DFT results

According to PBEsol+D3(BJ), MgZn5O6 (P3m1, #156) has a calculated largest energy gap near the Fermi level of 0.769 eV and a calculated energy gap between occupied and unoccupied states of 0.769 eV. At the PBEsol+SOC level, a B substitutional on N (B_N) (next to 3 Mo and 3 Ti) in TiMo3N4 (P-3m1, #164) (under +2% of biaxial strain in the (0001) plane, 25% B) shows a mean density of states in a window of roughly ±0.4 eV centred on E_F of 0.440 states/eV per atom. At the r²SCAN level, GeSi2(010) surface (Imm2, #44) (5.9 Å film, hydrogen-capped) shows an E_vac − E_CBM of 3.27 eV. At the r2SCAN+SOC level, cuprostibite (dicopper antimonide) shows a mean density of states in a window of roughly ±0.4 eV centred on E_F of 0.274 states/eV per atom.